Calculated properties

r²SCAN+rVV10 run on KCaSmBr6 [P-31c] finished: electron density-of-states effective mass = 7.9 mₑ, 300 K effective density of conduction-band states NC = 5.5e+20 cm^-3, energy of the next conduction band above the lowest one = 0.00 eV, effective hole mass = 3.0 mₑ, hole DOS effective mass = 7.1 mₑ, valence band effective density of states Nv at room temperature = 4.8e+20 cm^-3
r²SCAN+rVV10 run on C6Br2F4 [P21/c] finished: electron density-of-states effective mass = 0.71 mₑ, 300 K effective density of conduction-band states NC = 1.5e+19 cm^-3, energy of the next conduction band above the lowest one = 0.02 eV, effective hole mass = 4.2 mₑ, hole DOS effective mass = 7.4 mₑ, valence band effective density of states Nv at room temperature = 5.1e+20 cm^-3
r²SCAN+rVV10 run on C21H13BF2N2S [P-1] finished: electron density-of-states effective mass = 3.6 mₑ, 300 K effective density of conduction-band states NC = 1.7e+20 cm^-3, energy of the next conduction band above the lowest one = 0.03 eV, effective hole mass = 11 mₑ, hole DOS effective mass = 12 mₑ, valence band effective density of states Nv at room temperature = 1e+21 cm^-3
DFT (r2SCAN) run on CeOSe [P4/nmm] finished: electron density-of-states effective mass = 16 mₑ, 300 K effective density of conduction-band states NC = 1.6e+21 cm^-3, energy of the next conduction band above the lowest one = 0.00 eV, effective hole mass = 0.38 mₑ, hole DOS effective mass = 0.57 mₑ, valence band effective density of states Nv at room temperature = 1.1e+19 cm^-3